orthorhombic MnFeGe [Pmmn, orthorhombic], Co dopant on a Fe site, 1 in 8; r2SCAN+rVV10; density of states within about 0.4 eV of the Fermi energy: 0.496 states/eV per atom; spin polarisation in the vicinity of the Fermi level: -33.52 %; cell spin magnetic moment: 43.55 μB; highest spin magnetic moment among all atomic sites: 3.400 μB
rhombohedral Nb2Co3Cu [R-3m, rhombohedral]; r2SCAN+rVV10 (remark: doubtful: a missing or small moment may come from starting with too little spin, or none); density of states within about 0.4 eV of the Fermi energy: 1.323 states/eV per atom
orthorhombic Sc2SiS [Cmcm, orthorhombic], neutral Si self-interstitial, 32-atom cell; HISS; density of states within about 0.4 eV of the Fermi energy: 0.347 states/eV per atom
tetragonal Pt4Ni3PdAu4Ga4 [I4mm, tetragonal]; DFT (PBEsol); density of states within about 0.4 eV of the Fermi energy: 0.358 states/eV per atom; Hill-averaged shear modulus G_H: 55.14 GPa; isotropic Young's modulus in the Voigt–Reuss–Hill (VRH) scheme: 151.4 GPa; highest Γ-point phonon frequency of the simulation cell: 264.2 cm-1; enthalpy of mixing ΔH_mix from the P4mm end members PtPdAuGa and PtNiAuGa: 10.53 meV/atom; polycrystalline Poisson's ratio ν (Hill average): 0.372
VCo3Si5 [I-4m2], Ni substituting for Co (next to 8 Si), 1 in 12; v2-sregTM; density of states within about 0.4 eV of the Fermi energy: 0.334 states/eV per atom
orthorhombic TaNb2 [Cmmm, orthorhombic]; TM; density of states within about 0.4 eV of the Fermi energy: 1.392 states/eV per atom
Sc9HfAl2 [P4/mmm], neutral Al interstitial, 24-atom cell; r2SCAN meta-GGA; density of states within about 0.4 eV of the Fermi energy: 1.151 states/eV per atom
trigonal TaTi2SnSe8 [P3m1, trigonal]; HSE06+D3(BJ); density of states within about 0.4 eV of the Fermi energy: 0.240 states/eV per atom